Computed values

ZrTaB4 [Immm] by r²SCAN → total magnetic moment per atom 0.00 μB per atom
CsBi [P21/c] by r2SCAN+rVV10 → total magnetic moment per atom 0.00 μB per atom
MgZnAl2Sb2Te2 [P21], gap: G0W0, wavelength: 633, height: 127 by r2SCAN with the gap of G0W0@r2SCAN, with independent particles → largest principal refractive index at 633 nm 3.00
Cu2MgO4 [Fd-3m] by r²SCAN → average volume per atom 10.2 Å³ per atom
Al2B3 [R-3m] by r²SCAN → D_calc 3.09 g/cc, decomposition energy (negative if stable) 40 meV/atom, atomisation energy per atom 5.16 eV per atom, N(E_F) 0.16 per eV per atom
Ni5SbAs [P4/mmm] by r²SCAN → bulk elastic modulus 179 GPa
Fe2RuS6 [P-3] by r2SCAN+rVV10 → formation energy -0.61 eV per atom
CaMg3Ti4O12 [R3], temperature: 300 by Boltzmann equation in the hybrid HSE06 → average lattice thermal conductivity at 300 K (HSE06) 6.4 W/mK, lowest principal lattice thermal conductivity (LTC) at 300 K from an HSE06 phonon BTE calculation 5.85 W/mK, κ_L anisotropy (max/min) at 300 K from the HSE06 phonon BTE 1.14, phonon ⟨Γ/ω⟩ at 300 K (HSE06, BTE) 2.47 %, relative coherence contribution to the lattice thermal conductivity at 300 K (BTE, HSE06) 13.96 %
β-dialuminium titanium pentaoxide [Cmcm] by TASK → calculated E_gap 3.83 eV
Sr7Ru3O13 [P4/mmm] by r²SCAN (remark: the magnetic order is undecided) → total magnetic moment per atom 0.26 μB per atom
Cu2MgTiO4 [P2/m] by r2SCAN+U → total (electronic + ionic) dielectric constant 20.3
HfRhBi [F-43m] by r2SCAN+rVV10 → calculated minimum direct energy gap 0.64 eV
beryllium molybdate (BeMoO4) [I-4] by r²SCAN → total magnetic moment per atom 0.00 μB per atom
PaTcGe [Pnma] by r2SCAN, from the Fermi surface → ⟨ħω_p⟩ 1.69 eV
Zr4N3H [R3m] by r²SCAN → average volume per atom 12.3 Å³ per atom
Sr2La2Ge2O9 [P21/c], (0 1 2) surface by r²SCAN (remark: perhaps lowered by a distortion) → surface energy 1.02 J/m2
In4AsP3 [P-43m], temperature: 300, mass of: As, mass: 31.0 by Boltzmann equation in r2SCAN+rVV10, with As's mass set to 31 → off-diagonal share of the phonon thermal conductivity at 300 K from r2SCAN Boltzmann transport with one atomic species assigned a different mass 0.00 %, four-phonon scattering fraction for heat-carrying modes at 300 K from the Boltzmann transport equation with r2SCAN and an altered atomic mass for one element 34.0 %, mean free path above which phonons carry half of the heat at 300 K (Boltzmann transport equation, r²SCAN, altered mass for one element) 566.3 nm, lattice thermal conductivity along the a axis at 300 K from the Boltzmann transport equation in r2SCAN with the atomic mass of one element changed 50.00 W/mK, phonon thermal conductivity along the b axis at T = 300 K from r²SCAN Boltzmann transport calculations with the mass of one atomic species modified 50.00 W/mK, c-axis lattice thermal conductivity at 300 K from the Boltzmann transport equation in r2SCAN with the atomic mass of one element altered 50.00 W/mK
Ti2CN [R-3m], spin-orbit: if heavy by r²SCAN → electrical resistivity due to phonon scattering at 300 K in the direction of highest conductivity (r²SCAN plus any spin-orbit coupling correction) 12.73 uOhm cm, maximum-to-minimum directional resistivity ratio from r2SCAN with any spin-orbit coupling correction 1.06, phonon-limited resistivity at 77 K from the Ziman formula (r2SCAN, including any spin-orbit correction) 0.59 uOhm cm, temperature coefficient of the phonon-limited resistivity at 300 K (r2SCAN, with any spin-orbit correction) 0.498 % per K, electron Drude lifetime τ_D at T = 300 K from r2SCAN, with spin–orbit correction if any 9.4 fs, plasma frequency ω_p (r²SCAN, with any spin-orbit correction) 6.33 eV
Si8BC8P [P3m1] by r2SCAN+rVV10 → total magnetic moment per atom 0.00 μB per atom
Cu2AlBSe4 [I-4], (1 0 1) surface by r²SCAN → surface energy 0.38 J/m2
Sn2GeAs2 [R-3m], compare: mixture by GGA-PBEsol → GGA-PBEsol atomic volume 23.03 Å³ per atom, PBEsol formation energy -0.009 eV per atom
Zr3TiN4 [R-3m] by r²SCAN → formation energy -1.90 eV per atom
Pt3B2 [R-3c], (01-12) surface by r²SCAN → E_vac − E_F 5.28 eV
Ta3Tc [P4/nmm], (111) surface by r²SCAN → surface energy 3.08 J/m2